| compound | space group | case | method | remark | result |
|---|---|---|---|---|---|
| orthorhombic UCoGe(010) | Pnma, orthorhombic | 6.5 Å slab | PBEsol | - | mean nearest-neighbour distance 2.276 Å; z_max − z_min of the slab's atomic positions 4.756 Å; closest atom–atom distance 2.139 Å |
| Co2Pd3 | R-3m | (10-11) surface, 9.2 Å film | r2SCAN | - | mean nearest-neighbour distance 2.489 Å; z_max − z_min of the slab's atomic positions 8.728 Å; closest atom–atom distance 2.324 Å |
| ScTi2Fe3 | P4/mmm | (101) surface, 11.2 Å film | r2SCAN | doubtful | mean nearest-neighbour distance 2.500 Å; z_max − z_min of the slab's atomic positions 10.62 Å; closest atom–atom distance 2.385 Å |
| orthorhombic sodium tin tribromide | Cmc21, orthorhombic | 2D sheet, thickness 1 layer | r²SCAN+rVV10 | - | mean nearest-neighbour distance 2.852 Å; height difference Δz between the highest and lowest atoms 7.208 Å; lattice parameter a 4.229 Å; lattice constant b 7.315 Å |